First-principles data

PBEsol run on AlIrLa in No. 189 finished: formation energy from the elements = -0.77 eV/atom
PBEsol run on CrScO4 in No. 63 finished: formation energy from the elements = -2.54 eV/atom